Calculated properties

otherwise clean Si(001)-(2×1) surface, reaction Si2H5* → SiH2* + SiH3* (decomposition of an adsorbed fragment; the group's SiH3 moves to a surface Si atom that is three or more bonds from its site, and its Si atom bonds to a surface Si atom that is bonded to its site) at neighbouring atoms of two dimers in one row (Si-Si2H5 and Si-H), 2.36 nm² slab cell / HSE06-D3(BJ)//r2SCAN+rVV10 (remark: not checked against measurements; a bare dimer is flat rather than buckled in some state; its electronic state is in doubt) / ΔE_rxn, product at the best site found -1.02 eV
elementary step CH3C(CH)CHC(C)CH2* + O* → CH3C(C)CHC(C)CH2* + OH* on Ru(10-15) / optB88-vdW//rev-vdW-DF2 (remark: not checked against measurements) / reaction energy with each species adsorbed separately -0.47 eV
bare Mo(110), reaction thiophene → C4H4S* (with its ring open), 1.12 nm² cell / RPBE//r2SCAN+rVV10 (remark: not checked against measurements) / ΔE_rxn (separated reactants → adsorbed products) -2.59 eV
reaction W(C6H6)2* + O* → W(cyclo[CCHCHCHCHCH])(C6H6)* + OH* on W(110) / r2SCAN+rVV10//rev-vdW-DF2 (remark: this method puts whole depositions too far uphill) / reaction energy with each species adsorbed separately -3.76 eV
the reaction NO* → N* + O* on Rh(111) / r2SCAN+rVV10//rev-vdW-DF2 (remark: not checked against measurements; the slab's lower magnetic state isn't used) / reaction energy with each species adsorbed separately -1.19 eV
α-cristobalite SiO2(101) with single silanols (one OH per surface Si) at 4.9 per nm², reaction O-Co(C5H5)* + H2O → O-Co(OH)* + CpH (co-reactant's ligand exchange; following O-H* + CoCp2 → O-Co(C5H5)* + CpH; the grafted Co is bonded to one O and one OH of the surface), 1.63 nm² slab cell / ωB97M-V//r2SCAN+rVV10 (remark: not checked against measurements; the reference surface isn't in its lowest form; the reference surface relaxed to a lower form) / reaction energy with both reactants and products at infinite separation 0.92 eV / energy change from the separated reactants to the separated products, at the energetically preferred site found 0.58 eV / ΔE_rxn from the separated reactants to the adsorbed products, prior to desorption 0.08 eV / desorption energy of the gaseous product 0.84 eV
dissociation step *CHC → *CH + *C on the Si-terminated (111) facet of CoSi2 / optB88-vdW//rev-vdW-DF2 (remark: not checked against measurements; the surface itself rearranges) / reaction energy with each species adsorbed separately 1.51 eV
reaction Al(Me-amd)(CH3)2* → Al(CH3)2* + Me-amd* on Cu(111), Me-amd: N,N'-dimethylacetamidinate / optB88-vdW//rev-vdW-DF2 (remark: this method puts whole depositions too far uphill) / reaction energy with each species adsorbed separately 0.65 eV
reaction Ti(CH3CH(CH3)O)2(NH3)* → Ti(CH3CH(CH3)OH)(CH3CH(CH3)O)(NH2)* on N/Ti-terminated TiN(100) / rev-vdW-DF2 (remark: this method puts whole depositions too far uphill) / reaction energy with each species adsorbed separately 0.78 eV
a-HfO2 with an OH site density of 6.7 sites/nm², reaction O-H* + HfCp2Me2 → O-Hf(C5H5)Me2* + CpH (HfCp2Me2 = bis(cyclopentadienyl)dimethylhafnium) at a full inhibitor layer of butanethiol (bound by BuSH + OH* → C4H9S* + H2O; 3.3 per nm²), lateral cell area: 1.19 nm² / HSE06-D3(BJ)//r2SCAN+rVV10 (remark: not checked against measurements; a surface atom is drawn up, over an unknown barrier; one patch of a glass that a learned potential made; the separated products may be too high) / reaction energy to the fully separated products, referenced to the separated reactants 0.83 eV
reaction Ta(N(CH3)2)* + H* → Ta* + HN(CH3)2* on N-terminated ε-TaN(10-11) / optB88-vdW//rev-vdW-DF2 (remark: this method puts whole depositions too far uphill) / reaction energy with each species adsorbed separately 1.26 eV